DFT results

Within DFT (r2SCAN), YPt2Al (P63/mmc) is found to have a bulk elastic modulus of 137 GPa.